At the r²SCAN level, Pca2₁ ZrO₂ with 6.25% Ce on the cation sites ((111) film, -1% biaxial strain, Zr₃₀Ce₂O₆₄ SQS cell, homogeneous polarization switching via the tetragonal phase) (remark: not checked against measurements) shows a switching barrier of 33.7 meV per formula unit, an energy of the reversed state relative to the start, with the dopants left in place of 5.2 meV per formula unit and a spontaneous polarization (half the charge switched along c) of 51.1 μC/cm².
At the transition-state theory on rev-vdW-DF2//r²SCAN+rVV10 level, the reaction O-H* + SiH2(NEt2)2 → O-SiH2(NEt2)* + HNEt2 (SiH2(NEt2)2 = bis(diethylamino)silane) at a full inhibitor layer of (dimethylamino)trimethylsilane (bound by SiMe3(NMe2) + H* → SiC3H9* + C2H7N; 0.7 per nm²) on SiOCH, modeled as methylated amorphous SiO₂ with 2.8 Si-CH₃ and 1.4 OH per nm² (1.45 nm² supercell, gas pressure 10 Pa) (remark: not checked against measurements; a higher saddle may lie on the way; an unconfirmed saddle; one patch of a glass that a learned potential made; the slab may have a lower form; with estimated vibrations) shows a Arrhenius activation energy of the reaction from the adsorbed state (250 °C) of 1.07 eV, a log10 of the rate constant of the reaction from the adsorbed state in s⁻¹ (250 °C) of 1.2 and a log10 of the reaction probability per collision (250 °C) of -11.9.
According to r²SCAN, H interstitial in amorphous Ga-Zn-O (Ga:Zn = 1:5) (+1 charge state, OH with O bonded to Zn×3 (2.02/2.11/2.12 Å), d(H···O) = 2.31 Å to the next O) (remark: a learned potential made the glass; this method's wavenumbers just missed their lab check) has a harmonic O-H stretch wavenumber of 3700 cm-1, a O-H bond length of 0.968 Å and a Bader charge of H of 0.56 e.
At the r²SCAN+rVV10 level, one Sr atom on free-standing monolayer 1H-WS2 with one S vacancy in the upper face (at the transition state for passing through) shows a deformation energy of the sheet of 8.24 eV.
At the ωB97M-V/SMD//B3LYP-D4 level, Si–O bond cleavage in the silicon oxynitride cluster model SiF₃-OSi(NH₂)₃ by HF together with H₃O⁺ in aqueous solution (associative route in 1 M pre-associated etchant with 3 extra explicit solvent waters) (remark: this method missed its lab check) shows an electronic energy of the reactant complex relative to the separated reactants of -86.1 kJ/mol, an electronic energy of the first transition state relative to the separated reactants (Si-F forms and H transfer) of -89.3 kJ/mol, an electronic energy of the first intermediate relative to the separated reactants (adduct) of -150.1 kJ/mol, an electronic energy of the second transition state relative to the separated reactants (Si-O forms) of -128.1 kJ/mol, an electronic energy of the second intermediate relative to the separated reactants (adduct) of -166.4 kJ/mol and an electronic energy of the third transition state relative to the separated reactants (H transfer) of -137.5 kJ/mol.
According to PBE0-D3(BJ)//ωB97X-D3(BJ), gaseous Hf(NMe2)3 (name: tris(dimethylamido)hafnium) (remark: not checked against measurements) has a vertical ionization energy of 5.42 eV and an adiabatic ionization energy of 5.24 eV.
At the r²SCAN level, an O atom (bonded to 1 In, 2 Ga and 1 Zn; to 1 In and 2 Ga without the defect; 3.07 Å from the defect) at an O vacancy (charge 0; the missing O was bonded to 1 In and 2 Ga; nearest metals In at 1.6 Å, Ga at 1.7 Å, Ga at 2.1 Å, Ga at 3.5 Å and Ga at 3.7 Å) in a-InGaZnO (In:Ga:Zn = 1:2:1) (remark: such values missed their lab check; a learned potential made the glass) shows a quadrupole coupling C_Q of ¹⁷O of 3.30 MHz and a field-gradient asymmetry η of 0.76.
At the scalar-relativistic ωB97M-V level, an isolated neutral Li–Al atom pair (lowest state found, head-on (180° c.m. scattering), c.m. energies) (remark: not checked against measurements) shows a distance of closest approach (at 1000 eV) of 0.1969 Å and a distance of closest approach (at 3000 eV) of 0.1028 Å.
At the optB86b-vdW level, a stack of α-In2Se3-type In2S3 (fourfold side up), α-In2Se3-type In2S3 (fourfold side down) and α-In2Se3-type In2S3 (fourfold side up) (bottom to top) in AcBbA BcCaB CbAaC stacking (bottom-up stacking notation, uppercase anions) (remark: not checked against measurements) shows a spacing between the facing atomic planes of layers 1 and 2 (from the bottom) of 2.958 Å and a spacing between the facing atomic planes of layers 2 and 3 (from the bottom) of 2.897 Å.
According to r²SCAN-D4//PBE0-D3(BJ), the gas-phase reaction Ti(C5Me5)(OMe)3 + HF → TiF(OMe)3 + C5Me5H (remark: not checked against measurements; the barrier from the reactants' complex may be much higher) has an activation enthalpy at 298 K (one step, from separated reactants) of 47.3 kJ/mol.
At the scalar-relativistic r²SCAN level, an isolated pair of neutral C and O atoms (lowest electronic state found) shows an energy of the next electron configuration found above the lowest (0.3 Å apart) of 0.23 eV, an energy of the next electron configuration found above the lowest (0.35 Å apart) of 0.02 eV and an energy of the next electron configuration found above the lowest (0.4 Å apart) of 0.70 eV.
According to collision-limit rate theory on PW6B95-D3(BJ)//ωB97X-D3(BJ), the gas-phase ligand exchange InCp + AlCl3 → InCl + AlCpCl2 (remark: not checked against measurements; no saddle was found, and the real rate may be far lower; one step's saddle wasn't found in DFT) has a log10 of an upper bound on the rate constant in cm³ molecule⁻¹ s⁻¹ (100 °C, high-pressure limit) of -11.4, a log10 of an upper bound on the rate constant in cm³ molecule⁻¹ s⁻¹ (200 °C, high-pressure limit) of -10.8, a log10 of an upper bound on the rate constant in cm³ molecule⁻¹ s⁻¹ (300 °C, high-pressure limit) of -10.5 and a log10 of an upper bound on the rate constant in cm³ molecule⁻¹ s⁻¹ (400 °C, high-pressure limit) of -10.3.
According to r²SCAN+rVV10//rev-vdW-DF2, solid Ni(C12H28NP2Se)2 (C12H28NP2Se has SMILES CC(C)P(N=P([Se-])(C(C)C)C(C)C)C(C)C) (molecular crystal, sp. gr. P21/c, Z(primitive) = 2) (remark: the same calculation in rev-vdW-DF2 missed its lab check on differences between like compounds) has a static sublimation energy (no vibrations) of 201.1 kJ/mol and a sublimation enthalpy at 298 K of 198.4 kJ/mol.
At the CCSD(T)//PBE0-D3(BJ) level, the gas-phase reaction Se(CF3)Cl → SeCl + CF3 shows a bond dissociation enthalpy at 298 K of 246.6 kJ/mol.
At the scalar-relativistic r²SCAN level, an isolated neutral Fe–Ir atom pair (Φ = V/V_C, with V_C the bare-nucleus Coulomb repulsion, lowest electronic state found) (remark: not checked against measurements; lacks spin-orbit coupling, which matters here) shows a screening function (1 Å apart) of 0.00476, a screening function (1.1 Å apart) of 0.00308, a screening function (1.2 Å apart) of 0.00195, a screening function (1.3 Å apart) of 0.00120, a screening function (1.4 Å apart) of 0.000716 and a screening function (1.5 Å apart) of 0.000393.
At the ωB97X-D3(BJ) level, the gas-phase insertion reaction of SiH₂ with NiCl₂ giving Ni(SiH₂Cl)Cl shows a Ni-Cl distance (reacting bond in the first reactant) of 2.07 Å, a Ni-Cl Mayer bond order (reacting bond in the first reactant) of 1.15 and a Hirshfeld charge on the Ni in the first reactant of 0.41 e.